DFT results

Compound; Case; Method; Remark; Result
gas-phase electron-impact dissociative ionization PtBr₂ + e⁻ → Br⁺ + PtBr + 2e⁻; -; ωB97M-V//ωB97X-D3(BJ); not checked against measurements; thermodynamic energy threshold E_thr at 0 K 14.46 eV
gas-phase dissociative electron attachment e⁻ + SnCl(NMe2)2 → SnCl(NMe2)⁻ + NMe2; -; ωB97M-V//ωB97X-D3(BJ); not checked against measurements; thermodynamic energy threshold E_thr at 0 K -0.23 eV
amorphous 2:1:1 indium-gallium-zinc oxide; O atom (bonded to 2 In and 1 Ga at 1.91 to 2.23 Å), defect-free, quenched sample 1; r2SCAN; "such values missed their lab check; a learned potential made the glass"; "¹⁷O quadrupolar coupling constant C_Q 4.10 MHz; asymmetry ηQ of the quadrupole coupling tensor 0.56"
gaseous GaCl2(NMe2); name: dichloro(dimethylamido)gallium; PBE0-D3(BJ)//ωB97X-D3(BJ); -; VIE 8.66 eV